DFT results

- Al8Ca3Y (R3m): r2SCAN absorption of a small sphere in water (400 to 700 nm) 15 μm²/μm³, absorption of a small sphere in water (700 to 1350 nm) 6.2 μm²/μm³
- Pt5Sc2Zn (Pbam): r2SCAN absorption of a small sphere in water (400 to 700 nm) 8.8 μm²/μm³, absorption of a small sphere in water (700 to 1350 nm) 1.9 μm²/μm³
- CaCuGe2Rh (I-4m2): r2SCAN absorption of a small sphere in water (400 to 700 nm) 25 μm²/μm³, absorption of a small sphere in water (700 to 1350 nm) 6.7 μm²/μm³
- As16Te3 (R-3m): r²SCAN+rVV10 absorption of a small sphere in water (400 to 700 nm) 7.5 μm²/μm³, absorption of a small sphere in water (700 to 1350 nm) 2.7 μm²/μm³
- Ba5Br5In (C2/m): r²SCAN+rVV10 absorption of a small sphere in water (400 to 700 nm) 20 μm²/μm³, absorption of a small sphere in water (700 to 1350 nm) 11 μm²/μm³
- Cu3SiSr (Imma): r2SCAN absorption of a small sphere in water (400 to 700 nm) 21 μm²/μm³, absorption of a small sphere in water (700 to 1350 nm) 5.7 μm²/μm³
- AlC2PTi4 (P-6m2): r2SCAN absorption of a small sphere in water (400 to 700 nm) 13 μm²/μm³, absorption of a small sphere in water (700 to 1350 nm) 5.9 μm²/μm³
- BPt6SiSr2 (R-3m): r2SCAN absorption of a small sphere in water (400 to 700 nm) 18 μm²/μm³, absorption of a small sphere in water (700 to 1350 nm) 4.3 μm²/μm³
- Ni2PdSc2 (P4/mbm): r2SCAN absorption of a small sphere in water (400 to 700 nm) 17 μm²/μm³, absorption of a small sphere in water (700 to 1350 nm) 4.8 μm²/μm³
- PdSn2Y (P4/nmm): r2SCAN absorption of a small sphere in water (400 to 700 nm) 25 μm²/μm³, absorption of a small sphere in water (700 to 1350 nm) 2.9 μm²/μm³
- CuGa5La6 (Cmmm): r2SCAN absorption of a small sphere in water (400 to 700 nm) 17 μm²/μm³, absorption of a small sphere in water (700 to 1350 nm) 3.9 μm²/μm³
- La4N2PSb2 (C2/m): r²SCAN+rVV10 absorption of a small sphere in water (400 to 700 nm) 7.4 μm²/μm³, absorption of a small sphere in water (700 to 1350 nm) 5.5 μm²/μm³
- AuHfLi (P4/nmm): r2SCAN absorption of a small sphere in water (400 to 700 nm) 12 μm²/μm³, absorption of a small sphere in water (700 to 1350 nm) 7.0 μm²/μm³
- CScSeY (P-3m1): r2SCAN absorption of a small sphere in water (400 to 700 nm) 12 μm²/μm³, absorption of a small sphere in water (700 to 1350 nm) 2.4 μm²/μm³
- In2Sn4Sr3 (C2/m): r2SCAN absorption of a small sphere in water (400 to 700 nm) 11 μm²/μm³, absorption of a small sphere in water (700 to 1350 nm) 3.4 μm²/μm³
- Zr2MoAl3 (R-3m): r2SCAN absorption of a small sphere in water (400 to 700 nm) 15 μm²/μm³, absorption of a small sphere in water (700 to 1350 nm) 5.2 μm²/μm³